Formula & Symmetry & Functional & Result & measured \\
\hline
BaI$_6$Ra$_2$ & P$\bar{3}$m1 & r2SCAN+rVV10 & theoretical density 5.12 g/cm3; E$_{hull}$ (compound itself excluded from the hull) 34 meV per atom; cohesive energy E$_c$ 3.63 eV per atom & - \\
HfNbV$_4$ & F$\bar{4}$3m & DFT (PBE) & theoretical density 8.36 g/cm3; E$_{hull}$ (compound itself excluded from the hull) 19 meV per atom; cohesive energy E$_c$ 5.83 eV per atom; total DOS at the Fermi energy 2.27 per eV per atom & - \\
Li$_2$MnO$_4$Ti & C2 & r2SCAN+U & theoretical density 3.90 g/cm3; E$_{hull}$ (compound itself excluded from the hull) 56 meV per atom & - \\
Ag$_2$CsF$_7$ & C2/c & r2SCAN meta-GGA & theoretical density 4.51 g/cm3; E$_{hull}$ (compound itself excluded from the hull) -11 meV per atom; cohesive energy E$_c$ 2.89 eV per atom & - \\
O$_3$S & P2$_1$/c & r2SCAN+rVV10 & theoretical density 2.62 g/cm3; E$_{hull}$ (compound itself excluded from the hull) -205 meV per atom; cohesive energy E$_c$ 4.07 eV per atom & density 2.42 g/cm³ (asbestos-like form); O3S (phase not stated): cohesive energy 1480.8 kJ/mol, or 3.8369 eV per atom (298 K) \\
Fe$_4$HfTa & F$\bar{4}$3m & r2SCAN meta-GGA & theoretical density 11.59 g/cm3; E$_{hull}$ (compound itself excluded from the hull) 11 meV per atom; cohesive energy E$_c$ 5.65 eV per atom; total DOS at the Fermi energy 0.57 per eV per atom & - \\
SrSiN2 & P212121 & r2SCAN meta-GGA & theoretical density 4.46 g/cm3; cohesive energy E$_c$ 5.37 eV per atom & - \\
K3Nb(O2)4 & I-42m & r2SCAN meta-GGA & theoretical density 3.12 g/cm3; E$_{hull}$ (compound itself excluded from the hull) 95 meV per atom; cohesive energy E$_c$ 4.18 eV per atom & - \\
Na5Li(O2)3 & P-62m & r2SCAN meta-GGA & theoretical density 2.57 g/cm3; E$_{hull}$ (compound itself excluded from the hull) 21 meV per atom; cohesive energy E$_c$ 3.23 eV per atom & - \\
AgTaF9 & P1 & r2SCAN meta-GGA & theoretical density 4.81 g/cm3; E$_{hull}$ (compound itself excluded from the hull) 71 meV per atom; cohesive energy E$_c$ 3.95 eV per atom & - \\
Li2(OH)Cl & P4mm & r2SCAN+D4 & theoretical density 1.94 g/cm3; E$_{hull}$ (compound itself excluded from the hull) 7 meV per atom & - \\
B$_2$GaO$_6$Ta & R$\bar{3}$ & r2SCAN meta-GGA & theoretical density 4.98 g/cm3; E$_{hull}$ (compound itself excluded from the hull) 140 meV per atom; cohesive energy E$_c$ 6.46 eV per atom & - \\